Simulation summary

Zn vacancy in stannite Cu2ZnGeSe4 (space group I-42m) was studied in r²SCAN with HSE06 band edges (remark: further charges may be stable), where its number of singly occupied orbitals in the 0 charge state equals 0.00, its number of singly occupied orbitals in the -1 charge state equals 1 and its number of singly occupied orbitals in the -2 charge state equals 0.00.
the (1 0 0) Y3ScIn12 surface (space group #123) (terminated by 8 In, with Y3ScIn4 beneath and, on the other side, Y3ScIn4-terminated, with 8 In beneath) was studied in DFT-r2SCAN, where its avg. surface energy γs equals 0.84 J/m² and its azimuthally averaged mean surface stress (tensile > 0) equals 1.9 N/m.
Within DFT-HSE06, the (1 0 0) SrMgO2 surface (space group #62) (terminated by Mg (out of SrMg), with a half-occupied layer of O, Sr (out of SrMg), O, O, SrMg, 2 O, SrMg and O beneath, from the bulk band edges) is found to have an ionisation energy of 4.55 eV.
Ca10O(PO4)6 (space group P-6) was studied in DFT-r2SCAN, where its ΔHf equals -3.14 eV atom⁻¹.
Within r²SCAN+rVV10, the (1 2 0) SnO surface (space group #31) (O-terminated, with Sn beneath) is found to have a change in distance of the outermost O atoms from the slab midplane on relaxation of -0.42 Å.
Fluorine incorporated on the oxygen sublattice in CaBi2O4 (space group #12) (site 4i at 0.37 0 0.04) was studied in r²SCAN with HSE06 band edges (remark: further charges may be stable), where its number of singly occupied orbitals in the +1 charge state equals 0.00 and its number of singly occupied orbitals in the 0 charge state equals 1.
The (010) surface of Ag2HgSnTe3S (space group Cm) (ending in Te over Ag, from the bulk band edges) was studied in r²SCAN+rVV10, where its ionisation energy equals 5.47 eV.
Magnesium incorporated on the lithium sublattice in K2LiInAs2 (space group #64) was studied in r²SCAN+rVV10 with HSE06 band edges, where its (+/0) defect level above the top of the valence band equals 1.40 eV and its (+/0) defect level below the bottom of the conduction band equals 0.02 eV.